Simulation summary

Bi6Ca8Sr (R-3, rhombohedral) / r2SCAN + spin-orbit coupling / spin-orbit-induced spin splitting in the valence band 0.00 meV / valence-band spin-splitting constant 0.00 eV Å / spin-orbit-induced spin splitting in the conduction band 0.00 meV / spin-splitting coefficient αCB 0.00 eV Å
Mn12Ta (Fmm2, orthorhombic) / r2SCAN / mean Bader charge on tantalum atoms 0.83 e / mean Bader charge on manganese atoms -0.07 e
Ni2CuSe4 (Fd-3m, cubic) / r2SCAN + spin-orbit coupling / μ₀M_spin 0.10 T
Pt4Zr3 (R-3, rhombohedral) / r2SCAN / number of 4d electrons per zirconium atom in filled states 2.9 / occupied Zr 4d band center relative to the Fermi level -3.11 eV / number of 5d electrons per platinum atom in filled states 8.9 / occupied Pt 5d band center relative to the Fermi level -3.88 eV